First-principles data

crystal  space group  system  theory  remark  formation energy [eV atom⁻¹]
tetragonal La₂Mg₂Sb₂C  I4/mmm, no. 139  -  r2SCAN+D3(BJ)-ATM  -  -0.85
rhombohedral Cu₄Ti₃Mg  R3̄m, no. 166  -  AM05  doubtful: it includes the strain energy of another functional's geometry  -0.03
tetragonal SnRh₆Hf  P4/mmm, no. 123  -  PET-OMat-S (machine-learned potential)  -  -0.50
tetragonal TiHfSi  P4/nmm, no. 129  -  DFT-PBEsol  -  -0.79
trigonal W₃ZrS₅Te₃  P3m1, no. 156  -  r2SCAN+D3(BJ)  -  -0.72
rhombohedral Mo₄V₉  R3̄m, no. 166  -  PET-OMat-S (machine-learned potential)  -  0.04
monoclinic AlW₂ZrC₄  C2/m, no. 12  -  DFT (r2SCAN)  -  -0.21
hexagonal YSiGe  P6/mmm, no. 191  -  DFT-PBEsol  -  -0.56
InGa6P7  I-4m2  -  hybrid DFT (HSE06)  -  -0.47
hexagonal Al₃MnY₃Si₂  P6̄2m, no. 189  -  DFT (LDA)  doubtful: it includes the strain energy of another functional's geometry  -0.63
rhombohedral BiCrTe₂  R3̄m, no. 166  -  DFT-PBEsol  -  -0.05
orthorhombic PdPt₆Fe  Pmm2, no. 25  -  DFT-PBEsol  -  -0.04
Cs2PtF5  P4/mmm  -  DFT (r2SCAN)  -  -2.32
tetragonal GaKGeO₄  I4̄, no. 82  I4̄ configuration, 33% heteroatomic pairs  vdW-DF2  doubtful: it includes the strain energy of another functional's geometry  -1.87
orthorhombic InAg₆Cu₂  Immm, no. 71  -  DFT-PBEsol  -  0.04
trigonal Pt₃SnTiSe₁₀  P3m1, no. 156  -  DFT (LDA)  doubtful: it includes the strain energy of another functional's geometry  -0.49
tetragonal TiLa₂N₂Se₂  I4/mmm, no. 139  -  DFT-PBEsol  -  -1.86
delafossite silver indium oxide  -  -  DFT-PBEsol  -  -1.11
tetragonal ZrPb₂O₂Se₂  I4/mmm, no. 139  -  mBEEF  -  -1.66
orthorhombic BiMg₂KRbSb  Aem2, no. 39  -  DFT-PBEsol  -  -0.53
HfTiVN4  Cmc21  -  WC  doubtful: it includes the strain energy of another functional's geometry  -1.73
monoclinic GaScAg₄B₂S₈  C2, no. 5  -  hybrid DFT (HSE06)  -  -0.63
trigonal GaNiInF₆  P312, no. 149  -  r2SCAN+rVV10  -  -2.44
rhombohedral AlGdH₆  R3̄m, no. 166  -  hybrid DFT (HSE06)  doubtful: it includes the strain energy of another functional's geometry  -0.32